Computed values

gas-phase ligand-exchange reaction NbHCl4 + SiH4 → NbH2Cl3 + SiH3Cl; PBE0-D3(BJ)//ωB97X-D3(BJ) (remark: not checked against measurements); enthalpy of reaction at 298 K 46.7 kJ mol⁻¹
the gas-phase ligand exchange Co(CH2CHCH2)(CO)3 + SiH(CH3)3 → CoH(CO)3 + Si(CH2CHCH2)(CH3)3; CCSD(T)//ωB97X-D3(BJ) (remark: not checked against measurements; a large T1 diagnostic); enthalpy of reaction at 298 K 94.2 kJ mol⁻¹
the gas-phase protolysis GeH4 + H2O2 → GeH3OOH + H2; ωB97M-V//ωB97X-D3(BJ); enthalpy of reaction at 298 K -12.0 kJ mol⁻¹; Gibbs free energy of the products relative to the reactants at 100 °C and 1 bar -7.6 kJ mol⁻¹; Gibbs free energy of the products relative to the reactants at 200 °C and 1 bar -7.0 kJ mol⁻¹; Gibbs free energy of the products relative to the reactants at 300 °C and 1 bar -6.7 kJ mol⁻¹; Gibbs free energy of the products relative to the reactants at 400 °C and 1 bar -6.8 kJ mol⁻¹
gas-phase ligand exchange MoO2(acac)2 + Al(CH3)2Cl → MoO2(acac)Cl + Al(acac)(CH3)2, acac: acetylacetonate; PBE0-D3(BJ)//ωB97X-D3(BJ) (remark: not checked against measurements); enthalpy of reaction at 298 K -83.7 kJ mol⁻¹
gas-phase silylation Mo(CH2CHCH2)Cp(CO)2 + SiH2Cl2 → Mo(SiHCl2)Cp(CO)2 + CH3CHCH2; ωB97M-V//ωB97X-D3(BJ) (remark: not checked against measurements; an atom bridges the metal and another atom in the product); enthalpy of reaction at 298 K -0.1 kJ mol⁻¹; Gibbs free energy of the products relative to the reactants at 100 °C and 1 bar -9.2 kJ mol⁻¹; Gibbs free energy of the products relative to the reactants at 200 °C and 1 bar -10.9 kJ mol⁻¹; Gibbs free energy of the products relative to the reactants at 300 °C and 1 bar -12.6 kJ mol⁻¹; Gibbs free energy of the products relative to the reactants at 400 °C and 1 bar -14.0 kJ mol⁻¹
the gas-phase reaction MoH2Cp2 + Si(OCH3)(OSiH3)3 → MoH(CH3O)Cp2 + SiH(OSiH3)3, second reactant: a molecular model of a methoxy group; surface modeled: silica; ωB97M-V//ωB97X-D3(BJ) (remark: not checked against measurements); enthalpy of reaction at 298 K 141.5 kJ mol⁻¹; Gibbs free energy of the products relative to the reactants at 100 °C and 1 bar 148.7 kJ mol⁻¹; Gibbs free energy of the products relative to the reactants at 200 °C and 1 bar 149.9 kJ mol⁻¹; Gibbs free energy of the products relative to the reactants at 300 °C and 1 bar 151.1 kJ mol⁻¹; Gibbs free energy of the products relative to the reactants at 400 °C and 1 bar 152.1 kJ mol⁻¹
Zn(C2H4)(C2H5) + NH3 abstraction channel of the gas-phase Zn(C2H5)2 + NH2 reaction; PBE0-D3(BJ)//ωB97X-D3(BJ); enthalpy of reaction at 298 K -60.0 kJ mol⁻¹
gas-phase oxidative addition NbCp(CO)3 + H2O → NbHCp(OH)(CO)3; ωB97M-V//ωB97X-D3(BJ) (remark: this method missed its lab check on transition metals' reaction enthalpies); enthalpy of reaction at 298 K -89.0 kJ mol⁻¹; Gibbs free energy of the products relative to the reactants at 100 °C and 1 bar -32.4 kJ mol⁻¹; Gibbs free energy of the products relative to the reactants at 200 °C and 1 bar -17.5 kJ mol⁻¹; Gibbs free energy of the products relative to the reactants at 300 °C and 1 bar -2.8 kJ mol⁻¹; Gibbs free energy of the products relative to the reactants at 400 °C and 1 bar 11.6 kJ mol⁻¹
the gas-phase oxidative addition Ru(CH2CHCH2)2 + HCl → RuH(CH2CHCH2)2Cl; PBE0-D3(BJ)//ωB97X-D3(BJ) (remark: the same calculation in ωB97M-V missed its lab check on transition metals' reaction enthalpies; a species has a lower, rearranged form); enthalpy of reaction at 298 K -130.9 kJ mol⁻¹
gas-phase ligand-exchange reaction WH(O)F3 + SiH4 → WH2(O)F2 + SiH3F; r2SCAN-D4//ωB97X-D3(BJ) (remark: not checked against measurements); enthalpy of reaction at 298 K 8.5 kJ mol⁻¹
gas-phase ligand-exchange reaction SiHF3 + BH3 → SiH2F2 + BH2F; PBE0-D3(BJ)//ωB97X-D3(BJ) (remark: not checked against measurements); enthalpy of reaction at 298 K 4.8 kJ mol⁻¹
formation of CH3B(CH3)SiF2CH3 from B(CH3)3 and SiF2 via gas-phase insertion; CCSD(T)//ωB97X-D3(BJ); enthalpy of reaction at 298 K -116.8 kJ mol⁻¹
the gas-phase silylation Ir(Me-amd)(CO)2 + Si2H6 → Ir(SiH3)(CO)2 + SiH3N(C(CH3)(NCH3))(CH3), Me-amd: N,N'-dimethylacetamidinate; PBE0-D3(BJ)//ωB97X-D3(BJ) (remark: not checked against measurements); enthalpy of reaction at 298 K 72.1 kJ mol⁻¹
gas-phase ligand-exchange reaction SiF4 + TiCl4 → SiClF3 + TiCl3F; ωB97M-V//ωB97X-D3(BJ) (remark: not checked against measurements); enthalpy of reaction at 298 K 26.0 kJ mol⁻¹; Gibbs free energy of the products relative to the reactants at 100 °C and 1 bar 16.6 kJ mol⁻¹; Gibbs free energy of the products relative to the reactants at 200 °C and 1 bar 14.0 kJ mol⁻¹; Gibbs free energy of the products relative to the reactants at 300 °C and 1 bar 11.2 kJ mol⁻¹; Gibbs free energy of the products relative to the reactants at 400 °C and 1 bar 8.4 kJ mol⁻¹
gas-phase proton-transfer reaction SiH3N(CH3)2 + HBr → SiH3Br + HN(CH3)2; ωB97M-V//ωB97X-D3(BJ); enthalpy of reaction at 298 K -36.2 kJ mol⁻¹; Gibbs free energy of the products relative to the reactants at 100 °C and 1 bar -39.4 kJ mol⁻¹; Gibbs free energy of the products relative to the reactants at 200 °C and 1 bar -40.2 kJ mol⁻¹; Gibbs free energy of the products relative to the reactants at 300 °C and 1 bar -40.8 kJ mol⁻¹; Gibbs free energy of the products relative to the reactants at 400 °C and 1 bar -41.3 kJ mol⁻¹
homogeneous gas reaction in which Co(CH2CHCH2)(CO)2 oxidatively adds CH4 to afford CoH(CH2CHCH2)(CH3)(CO)2; ωB97M-V//ωB97X-D3(BJ) (remark: this method missed its lab check on transition metals' reaction enthalpies; a species has a lower, rearranged form; the path may end in a higher isomer of the product); enthalpy of reaction at 298 K 106.2 kJ mol⁻¹; Gibbs free energy of the products relative to the reactants at 100 °C and 1 bar 160.4 kJ mol⁻¹; Gibbs free energy of the products relative to the reactants at 200 °C and 1 bar 174.9 kJ mol⁻¹; Gibbs free energy of the products relative to the reactants at 300 °C and 1 bar 189.2 kJ mol⁻¹; Gibbs free energy of the products relative to the reactants at 400 °C and 1 bar 203.2 kJ mol⁻¹